r²SCAN (VASP) run on oxygen on a monolayer of V on Fe on V(110) at -4.95% strain finished: O chemisorption energy at 1/4 ML = -5.29 eV, O adsorption energy (θ = 1/4 → 1/2 ML) = -4.22 eV, differential O adsorption energy from 1/2 to 1 ML = -3.13 eV